Computed values

Au5Co4 [I4/mmm, no. 139] was studied in EAM (force field) (remark: doubtful: it relaxed to a cell whose proportions differ from the given one's by over 8%), where its elastic constant C44 equals 70.95 GPa, its Poisson's ratio (Hill) equals 0.383, its longitudinal wave velocity of the polycrystalline aggregate equals 3.903 km/s, its polycrystalline shear wave velocity equals 1.702 km/s and its elastic-constant Debye temperature T_D equals 235.3 K.